First-principles data

DFT (r2SCAN) run on Pr2MgAu4Hg2 intermetallic in R-3m (remark: 4f moments left out) finished: net moment = 0.00 μB per atom
r2SCAN+rVV10 run on Ruddlesden-Popper Ba3Zr2S7 in I4/mmm finished: density = 4.26 g/cm³, energy above competing phases = 7 meV/atom, cohesive energy = 5.55 eV/atom
r2SCAN+rVV10 with independent particles and HSE06's gap run on potassium gold tin sulfide (KAuSnS4) in P-1 finished: electronic permittivity by independent particles = 5.11, spread of the onset of absorption between polarisations = 0.80 eV, limiting solar efficiency of a film 500 nm thick = 9.2 %, absorption coefficient at 589 nm = 0.00 per μm
evGW0 from PBE run on pyrite-type platinum diphosphide in Pa-3 finished: least direct gap by evGW0 = 1.97 eV